Q: What does r2SCAN on HSE06 geometries give for Pt on Ga's site in zinc-blende GaAs (F-43m) (charge 0, spin 3/2, about Td symmetry, nucleus: Ga with 4 As at 2.45 to 2.46 Å, 8.01 Å from the atom with the most spin, mean of 12 alike) (remark: the ground state is unsure)?
A: The net spin on the atom (in its Voronoi cell) is 0.007 electrons.

Task: estimate the r2SCAN+rVV10 result for initially bare anatase TiO2(001), after adsorbing 7.0 HBr per nm² (1.28 nm² cell) (remark: a rebuilt layer, which a real surface needn't reach; the starting surface has a lower form).
Answer: highest occupied level of the slab's upper half (relative to vacuum) -7.62 eV and lowest unoccupied level of the slab's upper half (relative to vacuum) -5.43 eV

Task: estimate the HISS result for the Sn-F pair (Sn_Si–F_i) in Si (μ_tot(q = +1) = 0 μB, μ_tot(q = 0) = 1 μB, q = +1 in a metastable atomic configuration) (remark: it has rearranged away from the named sites; one charge is never the lowest (negative U); the pair isn't bound at some charges; from an extrapolated curve; such barriers missed their lab check, and real ones can be far lower).
Answer: classical capture barrier from the configuration-coordinate curves (electron capture at charge +1) 0.02 eV, Marcus capture barrier (electron capture at charge +1) 0.00 eV and Marcus capture barrier (hole capture at charge 0) 2.44 eV

Q: What does r2SCAN on HSE06 geometries give for a vacancy of O next to a vacancy of O in θ-Al2O3 (C2/m) (charge +1, spin 1/2, on the O site with 3 Al at a mean 1.83 Å and the O site with 3 Al at a mean 1.79 Å, about C1 symmetry, nucleus: Al with 2 O at 1.78 to 1.81 Å, with the most spin) (remark: this charge is never the stable one; the sign means little, as η is near 1)?
A: The quadrupole coupling eQVzz/h of ²⁷Al is 15.7 MHz.